First-principles data

low-cristobalite SiO2(101) (single-silanol coverage: 4.9 nm⁻²), band of the Si-O stretch of OH bonded to Si (mixed with the bend of OH bonded to Si; motion of the slab's own bonds; the lower in wavenumber of 2 such; 2 modes per cell) at the reacting site before the step B-O-H* + Hf(NMe2)4 → B-O-Hf(NMe2)3* + HNMe2 (earlier: BCl3 binds at O-H and loses Cl as HCl, then H2O replaces the grafted group's Cl with OH, releasing HCl (twice)), cell area 1.6 nm²
functional: r2SCAN+rVV10
mean length of the bonds involved in the stretch: 1.621 Å
Cartesian spring constant between the bonded atoms along the internuclear axis: 27.9 eV/Å²
contrib. of named motion to band: 45 %